Simulation summary

Calculations on tetragonal Ga2CaTe4 [No. 97] with r²SCAN+rVV10 yield a band centre from the valence band top (filled shells, Te 5p) of -2.17 eV. Calculations on cubic GeV4Se4S4 [No. 216] with r2SCAN yield a band centre from the valence band top (filled shells, Se 4p) of -3.29 eV, an electrons per atom (filled shells, S 3p) of 4.5 and a band centre from the valence band top (filled shells, S 3p) of -3.32 eV. With r²SCAN+rVV10, we obtain for monoclinic PuAgBr6 [No. 12] a band centre from the valence band top (filled shells, Br 4p) of -1.86 eV. With r²SCAN+rVV10, we obtain for orthorhombic Sn2Rb6S7 [No. 19] a band centre from the valence band top (filled shells, S 3p) of -1.05 eV. Calculations on cubic AgLuFr2Br6 [No. 225] with r²SCAN+rVV10 yield a band centre from the valence band top (filled shells, Br 4p) of -1.75 eV. Calculations on monoclinic HgBiKSe3 [No. 11] with r²SCAN+rVV10 yield a band centre from the valence band top (filled shells, Hg 5d) of -6.38 eV, an electrons per atom (filled shells, Se 4p) of 4.8 and a band centre from the valence band top (filled shells, Se 4p) of -1.65 eV. Calculations on monoclinic SrCsSbSe4 [No. 11] with r²SCAN+rVV10 yield a band centre from the valence band top (filled shells, Se 4p) of -1.54 eV. With r2SCAN, we obtain for orthorhombic Cu8GeS6 [No. 31] a band centre from the valence band top (filled shells, S 3p) of -4.57 eV. With r²SCAN+rVV10, we obtain for orthorhombic Ga2CdCl4 [No. 55] a band centre from the valence band top (filled shells, Cl 3p) of -2.88 eV. With r²SCAN+rVV10, we obtain for orthorhombic CuCeBaSeS2 [No. 63] a band centre from the valence band top (filled shells, Cu 3d) of -2.77 eV, an electrons per atom (filled shells, Se 4p) of 4.9, a band centre from the valence band top (filled shells, Se 4p) of -3.76 eV, an electrons per atom (filled shells, S 3p) of 4.9 and a band centre from the valence band top (filled shells, S 3p) of -3.52 eV. Calculations on monoclinic ULiRbCl5 [No. 15] with r²SCAN+U yield a band centre from the valence band top (filled shells, Cl 3p) of -4.03 eV. With r2SCAN, we obtain for ordered chalcopyrite zinc tin diphosphide a band centre from the valence band top (filled shells, P 3p) of -2.92 eV. Calculations on BaGd2Cl8 [C2/m] with r²SCAN+rVV10 yield a band centre from the valence band top (filled shells, Cl 3p) of -1.78 eV. Calculations on rhombohedral PuAgCl6 [No. 148] with r²SCAN+U yield a band centre from the valence band top (filled shells, Cl 3p) of -2.04 eV. Calculations on KNaNpCl6 [P-31c] with r²SCAN+U yield a band centre from the valence band top (filled shells, Cl 3p) of -1.46 eV. Calculations on orthorhombic ZrCu2Cs2S4 [No. 21] with r²SCAN+rVV10 yield a band centre from the valence band top (filled shells, S 3p) of -2.64 eV. With r²SCAN+U+rVV10, we obtain for monoclinic Fe2GeI8 [No. 12] a band centre from the valence band top (filled shells, I 5p) of -1.76 eV. Calculations on orthorhombic ZrK2TeSe2 [No. 63] with r²SCAN+rVV10 yield a band centre from the valence band top (filled shells, Te 5p) of -1.34 eV, an electrons per atom (filled shells, Se 4p) of 4.8 and a band centre from the valence band top (filled shells, Se 4p) of -2.39 eV. With r²SCAN+rVV10, we obtain for AgGeTe3 [Cc] a band centre from the valence band top (filled shells, Te 5s) of -11.08 eV, an electrons per atom (filled shells, Te 5p) of 4.2 and a band centre from the valence band top (filled shells, Te 5p) of -2.67 eV. With r²SCAN+U, we obtain for trigonal NpSrCsBr6 [No. 163] a band centre from the valence band top (filled shells, Br 4p) of -2.27 eV. With r²SCAN+rVV10, we obtain for tetragonal InCs4SbCl12 [No. 123] a band centre from the valence band top (filled shells, Sb 5s) of -11.05 eV, an electrons per atom (filled shells, Sb 5p) of 2.2, an electrons per atom (filled shells, Cl 3p) of 5.5 and a band centre from the valence band top (filled shells, Cl 3p) of -1.67 eV. With r²SCAN+rVV10, we obtain for monoclinic ThRb2Te3 [No. 12] a band centre from the valence band top (filled shells, Te 5s) of -9.34 eV, an electrons per atom (filled shells, Te 5p) of 4.8 and a band centre from the valence band top (filled shells, Te 5p) of -0.95 eV. With r²SCAN+rVV10, we obtain for orthorhombic Sn2Tl2CsCl7 [No. 44] a band centre from the valence band top (filled shells, Sn 5s) of -5.16 eV, an electrons per atom (filled shells, Sn 5p) of 1.5, an electrons per atom (filled shells, Cl 3p) of 5.5 and a band centre from the valence band top (filled shells, Cl 3p) of -2.95 eV. With r²SCAN+U, we obtain for NaUI4Cl2 [C2] a band centre from the valence band top (filled shells, Cl 3p) of -2.71 eV. Calculations on cubic SrCs2GeCl6 [No. 225] with r²SCAN+rVV10 yield a band centre from the valence band top (filled shells, Cl 3p) of -2.29 eV. Calculations on Tl3Tb2HoSe6 [C2/m] with r²SCAN+rVV10 yield a band centre from the valence band top (filled shells, Se 4p) of -2.72 eV. With r²SCAN+rVV10, we obtain for CsTl2CaCl5 [Immm] a band centre from the valence band top (filled shells, Cl 3p) of -1.58 eV. Calculations on monoclinic SnPbKCl5 [No. 15] with r²SCAN+rVV10 yield a band centre from the valence band top (filled shells, Sn 5s) of -4.31 eV, an electrons per atom (filled shells, Sn 5p) of 1.4, an electrons per atom (filled shells, Cl 3p) of 5.5 and a band centre from the valence band top (filled shells, Cl 3p) of -2.24 eV. With r²SCAN+rVV10, we obtain for rhombohedral GdCsTe2 [No. 166] a band centre from the valence band top (filled shells, Te 5s) of -10.08 eV, an electrons per atom (filled shells, Te 5p) of 4.8 and a band centre from the valence band top (filled shells, Te 5p) of -1.52 eV. Calculations on rhombohedral AgLaPoS [No. 166] with r²SCAN+rVV10 yield a band centre from the valence band top (filled shells, Po 6p) of -2.23 eV, an electrons per atom (filled shells, S 3p) of 4.6 and a band centre from the valence band top (filled shells, S 3p) of -2.90 eV. With r²SCAN+rVV10, we obtain for tetragonal TlK4I5 [No. 139] a band centre from the valence band top (filled shells, I 5p) of -1.46 eV. Calculations on orthorhombic Ag2SrGeSe4 [No. 31] with r²SCAN+rVV10 yield a band centre from the valence band top (filled shells, Se 4p) of -2.86 eV.